DFT results

CdZn4Se5 (I-4m2), wavelength: 580, thickness: 500, diameter: 5, bias: 0, gap: G0W0, bands: semilocal / a photodiode's simulation (drift-diffusion, with G0W0's gap and AMSET on r2SCAN's bands) / photodiode quantum efficiency (QE) at 580 nm 0.00 % / bandwidth-efficiency product 0.00 GHz